Computed values

When the reaction SiCl3* → SiCl2* + Cl* (further dissociation; following Si2Cl6 → SiCl3* + SiCl3*; the grafted Si is bonded to one O of the surface; SiCl3 = trichlorosilyl) on bare anatase TiO2(101) (1.16 nm² cell) is calculated with r2SCAN+rVV10 (remark: other bonds change too), the Bader charge on the reacting Ti atom in the transition state is 2.29 e, the Bader charge on the reacting O atom in the transition state is -1.17 e, the Bader charge on the reacting Si atom in the transition state is 3.05 e and the Bader charge on the reacting Cl atom in the transition state is -0.73 e.